Simulation summary

When a 2-atom Ni cluster on Si(111), with one H on each top Si atom (lowest form found, including any reaction with the surface) is calculated with r²SCAN+rVV10 (remark: this method missed its lab check; an atom lies within the surface; the lowest form lies wholly beneath the top layer; it reacts with the surface, and a lower structure may well be missing), the per-atom energy with the bulk metal as zero is 0.82 eV. We ran rev-vdW-DF2 on Co_5/TiO$_{2}$(110) (rutile, clean surface) (lowest-energy geometry found, no chemical reaction with the support) (remark: the same calculation in r2SCAN+rVV10 missed its lab check; another search's cluster is lower in this method; depends on the slab's thickness) and found that its per-atom energy with the bulk metal as zero is 1.63 eV and its E$_{b}$ = (E$_{slab}$ + n E$_{atom}$ − E$_{cluster}$/slab)/n is 3.54 eV.